First-principles data

Compound  Symmetry  Case  Method  Remark  Result
Ga on Hf's site near the interface of amorphous HfO2 on amorphous InGaZnO4  -  0.6 Å into the amorphous HfO2 from interface 2, at a site bonded to 8 O  HISS  one site in one model; shallow levels aren't counted  stable charge state at the a-InGaZnO₄ VBM 1 e; q at EF = E_CBM of amorphous InGaZnO₄ -1 e
surface reaction CHCHCCHCHCHCC* + O* ⟶ CHCHCCCHCHCC* + OH* on the Rh(100) slab  -  -  r2SCAN+rVV10//rev-vdW-DF2  the same calculation in rev-vdW-DF2 missed its lab check  ETS − EIS, with the reactants adsorbed separately as the initial state 1.50 eV
aqueous conversion of [Fe(C5H11NO2S)(OH)(H2O)4]²⁺ (octahedral, sextet, ligand bound by 1 carboxyl O, protonated at amine N) to [Fe(C5H11NO2S)(OH)(H2O)2]²⁺ (octahedral, sextet, ligand bound by 1 amine N, 1 carboxyl O and 1 thioether S, protonated at carboxyl O)  -  balanced by liquid water; ligand, in any protonation state: L-methioninate  r2SCAN-D4/SMD//B3LYP-D4 with no outer waters  not checked against measurements  ΔG°(25 °C) 11.5 kJ mol⁻¹
isolated Sc atom on a suspended pristine 1T-HfSe₂ monolayer  -  at the transition state for passing through  r2SCAN+rVV10  the spin state depends on the k-mesh  atomic moment of scandium by Hirshfeld analysis 0.39 μB; net magnetic moment (spin) 3 μB
a-InGaO (In:Ga = 3:1)  -  In atom (bonded to 5 O; 3.76 Å from the defect) at interstitial H (charge -1; as H on metal; nearest metals In at 1.7 Å, In at 2.0 Å, In at 3.0 Å, In at 3.3 Å and In at 3.4 Å)  r2SCAN  not checked against measurements; a learned potential made the glass; usually not the lowest form at this charge; without the cell's charged background, about 0.2 eV higher per unit of positive charge; with the core hole its sign may differ  initial-state ΔBE(In 1s) vs. the In mean in the defect-free film -0.31 eV; initial-state indium 1s core-electron binding energy minus that of the same atom without the defect 0.03 eV
niobium nitride  Fm3̄m  under a constant hydrostatic pressure of 4 GPa, in tension along [111], other stresses relaxed, stress and strain counted from the hydrostatic state  r2SCAN  in r2SCAN the structure is unstable, or nearly so, even before it's strained  transverse strain along [11̄0] at 15% tensile strain -5.4 %; transverse strain along [11̄0] at 17.5% tensile strain -6.1 %; transverse strain along [11̄0] at 20% tensile strain -6.6 %; transverse strain along [11̄0] at 22.5% tensile strain -7.0 %; transverse strain along [11̄0] at 25% tensile strain -7.4 %; transverse strain along [11̄0] at 27.5% tensile strain -7.7 %
rutile titanium dioxide  -  Tc_{Ti} defect, charge -1, spin 1, about D2h symmetry, nucleus: Ti with 6 O at 1.93 to 1.99 Å, 3.58 Å from the atom with the most spin, mean of 4 alike  PBEsol on HSE06 geometries  -  local spin population from Voronoi analysis 0.034 electrons
bare W(110)  -  band of the bend of CH bonded to two C and Ru (mixed with the C-C stretch of CH bonded to two C and Ru; the 4th highest in wavenumber of 6 such; 2 modes per cell) at the reacting site after the step RuCp2 → Ru(C5H5)* + C5H5*, 1.1 nm² cell  PBEsol  such values missed their lab check in r2SCAN+rVV10; the product may have lower forms  harmonic vibrational frequency (intensity-weighted average) 992 cm^-1
hydroxylated wurtzite ZnO(101̄0) (OH_t 3.0 nm⁻², OH_br 3.0 nm⁻², H₂O 3.0 nm⁻²)  -  surface O atom (bonded to H and 3 Zn; donating an H bond to O; 1.7 Å below the adsorbate-free surface's top heavy atom) beside reacted HCOOH (split into CHO2 (on Zn) and H (on O)), coverage 0.75 per nm²  HSE06 ΔSCF on r2SCAN+rVV10 geometries  other products may be lower  O 1s binding energy (referenced to the vacuum level of the adsorbate-free surface, calibrated to one measured line) 536.53 eV; XPS chemical shift of O 1s from the substrate component 1.58 eV
ordered Ga₀.₁₂₅Al₀.₈₇₅N  Cm  Sc_{Ga} defect, an ordered alloy  r2SCAN with HSE06 band edges + a polaron self-interaction correction  less sure for a partly filled d or f shell; the host's gap may be too narrow  (0/+1) charge transition level above the VBM 0.14 eV; (0/+1) charge transition level below the CBM 5.09 eV
H2O2 adsorbed on GaN(0001), with OH on three in four of the top Ga atoms and H2O on the rest  -  coverage 0.95 per nm², reacted: split into O2H (on Ga) and H (on O), 1 O-H bond opened  rev-vdW-DF2//r2SCAN+rVV10  not checked against measurements; the slab has an unscreened polarization field; the surface is metastable, as it has a lower form; other products may be lower  reactive adsorption energy from the gas (negative if exothermic) -0.90 eV
ZB indium phosphide  -  Tc_{In} defect, net spin 2 μB at charge +2 and 1 μB at charge +1  HISS  such values missed their lab check  vertical photoluminescence energy for electron capture at charge +2 1.54 eV; vertical excitation energy from the VBM to the defect level, initial charge state +2 0.19 eV
Ni 4-mer on Si(111) with a complete CH₃ termination of one CH₃ on every top Si atom  -  lowest form found, unreacted with the surface  PBEsol  the same calculation in r2SCAN+rVV10 missed its lab check; an atom lies within the surface; the lowest form lies wholly beneath the top layer; the flat form isn't level  Eb/n relative to isolated adatoms (positive = attractive) 0.27 eV; formation energy per metal atom (reference: bulk metal) 0.23 eV; fragmentation energy, N → 2 + 2 atoms, both fragments adsorbed 0.88 eV
molybdenum  Im3̄m  cleavage through a sheet of Cu on Mo sites in the (100) plane, 2.52 Cu per nm² or 1 per 4 primitive cells of the plane, neutral cell, cut between atomic planes 1.58 Å apart, with Cu in the crystal before cleaving  r2SCAN  r2SCAN probably overstates the clean faces' magnetism  Bader charge on Cu -0.39 e; shortest Cu-Mo interatomic distance 2.743 Å; expansion perpendicular to the sheet -0.05 Å
gaseous RhMe2  -  name: dimethylrhodium  binary-encounter-Bethe (BEB) theory on G0W0 levels//ωB97X-D3(BJ)  not checked against measurements  total electron-impact ionization cross section Q_ion(10 eV) 0.648 Å²; total electron-impact ionization cross section Q_ion(12 eV) 1.75 Å²; total electron-impact ionization cross section Q_ion(15 eV) 3.71 Å²; total electron-impact ionization cross section Q_ion(20 eV) 6.99 Å²; total electron-impact ionization cross section Q_ion(30 eV) 11.2 Å²; total electron-impact ionization cross section Q_ion(50 eV) 14.2 Å²
gas-phase dissociation NbCl4(OtBu)⁺ → NbCl4⁺ + OtBu  -  -  ωB97M-V//ωB97X-D3(BJ)  not checked against measurements; the ion is at best metastable  dissociation energy D_0 1.82 eV
SiH₃N(CH₃)₂* → SiH₂N(CH₃)₂* + H*, Co/Si-terminated CoSi(100), 0.6 iPr-dad nm⁻² precoverage  -  1.56 nm² cell, iPr-dad: 1,4-diisopropyl-1,4-diazabutadiene  optB88-vdW//rev-vdW-DF2  the same calculation in rev-vdW-DF2 missed its lab check on clean surfaces' barriers; it may split as it lands; the top lies below the separated reactants or products  Ea from the adsorbed reactant -0.06 eV
bare a-HfO₂ surface  -  surface Hf atom (bonded to 5 O, and to Cl of the adsorbate; 1.9 Å below the adsorbate-free surface's top heavy atom) beside reacted HfCl4 (split into Cl3Hf (on Hf and O) and Cl (on Hf)), coverage 0.84 per nm²  PBEsol ΔSCF on r2SCAN+rVV10 geometries  its lab check passed, but had no case like this; one small patch, and a learned potential made the glass; its calibration, in a metal, may not carry over; other products may be lower; less sure for a transition metal in a compound  Hf 4f7/2 binding energy (referenced to the vacuum level of the adsorbate-free surface, calibrated to one measured line) 21.27 eV
Al₃Cu₂  P3̄m1  free-standing 1.84 nm thick (10-10) film, 16 atomic layers, both faces Al-terminated, 300 K, current along [1-210]  RPBE on rescaled r2SCAN geometries  not checked against measurements  ballistic electrical conductance per unit width with a rigid -0.2 eV shift of the Fermi level 14.0 G₀/nm; ballistic electrical conductance per unit width with a rigid -0.1 eV shift of the Fermi level 13.6 G₀/nm; ballistic electrical conductance per unit width with a rigid +0.1 eV shift of the Fermi level 14.5 G₀/nm; ballistic electrical conductance per unit width with a rigid +0.2 eV shift of the Fermi level 14.5 G₀/nm
the reaction Zr(CH3)2Cp2* → Zr(cyclo[CCHCHCHCH])(CH3)2(Cp)* + H* on Al-terminated D023-ZrAl3(110)  -  -  harmonic transition-state theory on rev-vdW-DF2  this method missed its lab check on barriers  lg(k_fwd/s⁻¹) at 200 °C 6.2; lg(k_fwd/s⁻¹) at 300 °C 7.3; lg(k_fwd/s⁻¹) at 400 °C 8.1; log10 of the reverse rate constant in s⁻¹ at 300 °C, per site at unit coverages 2.2; log10 of the fraction of gas-phase collisions with the surface that lead to reaction at 300 °C -4.9
α-cristobalite SiO₂(101) surface with 4.9 single silanol groups per nm²  -  band of the wag of CH2 bonded to C and Mo (mixed with the rock of CH3 bonded to C; one mode per cell) at the reacting site after the step O-MoCl4* + AlEt3 → O-MoEtCl3* + AlEt2Cl (earlier: MoCl5 binds at O-H and loses Cl as HCl), 1.6 nm² cell  r2SCAN+rVV10  not checked against measurements; the product may have lower forms  infrared band strength per cell for out-of-plane polarisation 1.3 km/mol
CO dissociation to C* + O* on Ni/Si-terminated NiSi(111) at 8.6 CO nm⁻² precoverage  -  1.16 nm² cell  harmonic transition-state theory on rev-vdW-DF2  this method missed its lab check on clean surfaces' barriers; the barrier may be far too high, as the path may not begin at the reactant's lowest pose; the surface itself rearranges; the layer rearranges into a higher form than its reference, and a lower one may exist  log10 of the reactive sticking coefficient at 300 °C, neglecting site blocking by the layer -12.2
ordered Hf₀.₅Zr₀.₅O₂  Pc  Al_{Hf}–Ga_{Hf}, polar orthorhombic phase, Hf and Zr in alternate (001) planes, charge -1, spin 1/2, about C1 symmetry, nucleus: Al with 6 O at 1.85 to 2.04 Å, part of the defect, 1.85 Å from the atom with the most spin  r2SCAN on HSE06 geometries  this charge is never the stable one; the isotropic part lacks core polarization  ²⁷Al isotropic hyperfine coupling constant -28.4 MHz; ²⁷Al anisotropic hyperfine constant b (A∥ = a + 2b) 1.14 MHz
2H-aluminum nitride  -  Ge_{Al}–Hf_{Al}, in its lowest form at each charge  DD-r2SCAN  not checked against measurements  relaxation volume ΔV_rel of the -2 charge state, Fermi energy at the valence band edge 17.6 Å3; V_rel (q = -2, EF = CBM) 3.6 Å3; ∂E^f/∂ε_biax, (001) plane, tensile ε > 0, q = -2, EF = VBM -524 meV/%; strain derivative of the defect formation energy for uniaxial stress along [100] (tensile strain positive), charge state -2, EF at the VBM, minimum over defect orientations -192 meV/%; upper limit over orientations of the formation energy vs. tensile strain slope, uniaxial stress along [100], charge -2, Fermi energy at the valence band edge -176 meV/%
β-Ga2O3  C2/m  Zn on Ga's site next to interstitial Li, in its lowest form at each charge  HSE06  its two charges lie on unlike sites or axes; not checked against measurements  (0/+1) charge transition level above the VBM 0.53 eV; pressure coefficient of ε(+1/0) − EV -2 meV/GPa; ∂(E_CBM − ε(+1/0))/∂P 48 meV/GPa
initially clean Ge(100)-p(2×2) with buckled dimers after adsorption of 1.6 I atoms per nm²  -  reaction I(g) → I(surface), 1.28 nm² cell  RPBE//r2SCAN+rVV10  r2SCAN+rVV10 missed its lab check on metals  average reaction energy from zero to this coverage -2.19 eV
bixbyite indium(III) oxide  Ia3̄  Ga_{In}–Si_{In}, charge +1, on the In site with 6 O at 2.13 to 2.23 Å, atom: Si with 4 O at 1.67 to 1.70 Å, part of the defect  r2SCAN ΔSCF  such values missed their lab check; the frozen core may make Si's shifts 10 to 20% too large  Si 2p binding energy minus that of silicon substituting for indium in charge state +1 -0.52 eV; initial-state Si 2p binding-energy shift with respect to the Si_In defect with charge +1 -0.82 eV; final-state contribution to the Si 2p core-level shift relative to Si on the In site in charge state +1 0.30 eV
Si₄₄O₆₆ model of amorphous SiOₓ with x = 1.5  -  reaction Si-O + NH3 → Si-NH2 + H-O of one molecule with one Si-O bond, at one 1.62 Å bond picked as typical, with the attacked Si bonded to 3 O and 1 Si, and the leaving O to 2 Si at an angle of 150° to the bond, with the molecule beside it, before it reacts  r2SCAN+rVV10  the glass is a bond-switching model  Bader charge on Si at the site of attack 2.27 e; AIM charge on the departing oxygen atom -1.64 e; AIM charge on the nitrogen atom from the reactant molecule -1.19 e; Bader charge of the transferred hydrogen 0.41 e
the reaction Ir(cyclo[CCH2CH2CHCHCH2CH2CH])* → Ir* + cyclo[CCH2CH2CHCHCH2CH2CH]* on Ir(100)  -  -  r2SCAN+rVV10//rev-vdW-DF2  this method puts whole depositions too far uphill  ΔE_rxn (species adsorbed separately) 0.46 eV
amorphous oxide with a metal composition of In:Ga:Zn = 3:1:2  -  O atom (neighbours Ga at 1.88 Å (which has 4 O), Zn at 1.94 Å (4 O), In at 2.13 Å (5 O), In at 2.39 Å (6 O)), defect-free, quenched sample 5, 1 eV broadening, energy scale calibrated to ZnO's measured peak  r2SCAN with a full core hole  such values missed their lab check; a learned potential made the glass  leading-edge position of the O K-edge XAS at σ_abs = 0.25 Mb 532.36 eV; O K-edge absorption centroid position in the 528–548 eV window 538.78 eV; O K-edge XANES peak energy (peak 1 of 2) 534.8 eV; photon energy of O K-edge absorption peak 2 of 2 537.9 eV
theta-Al2O3  C2/m  N on O's site next to a vacancy of Al, charge -3, spin 1/2, on the Al site with 4 O at a mean 1.77 Å and the O site with 3 Al at a mean 1.83 Å, about Cs symmetry, nucleus: Al with 6 O at 1.84 to 1.97 Å, part of the defect, 3.87 Å from the atom with the most spin  HSE06  -  ²⁷Al quadrupolar coupling constant 5.13 MHz; electric field gradient asymmetry parameter 0.70; local spin population from Voronoi analysis 0.000 electrons
one Sc atom on free-standing monolayer h-BN with a four-atom hole (one N and its three neighbours) whose 6 rim atoms each carry one H  -  -  rev-vdW-DF2 on r2SCAN+rVV10 geometries  not checked against measurements; a lower state that displaces an atom of the sheet isn't counted  trans-sheet penetration energy barrier measured from the deepest adsorption or binding site 0.75 eV